Task: estimate the PBEsol result for icosahedral boron arsenide (B₆As).
Answer: D_calc 3.608 g/cm3, nearest-neighbor distance averaged over all atoms 1.782 Å, lattice constant a 6.133 Å, unit cell dimension c 11.85 Å and average As-site bond length (3 nearest neighbors) 1.998 Å
Experimentally, B6As (R-3m) has a density of 3.59 g/cm³ (boron carbide type, rhombohedral, 300 K, pycnometric) and a = 6.142, c = 11.892 Å (rhombohedral, hexagonal axes).

Task: estimate the PBEsol result for titanium niobium carbide (TiNbC₂) [No. 141].
Answer: D_calc 6.528 g/cm3, nearest-neighbor distance averaged over all atoms 2.167 Å, lattice constant a 4.375 Å, unit cell dimension c 8.758 Å and average Nb-site bond length (6 nearest neighbors) 2.198 Å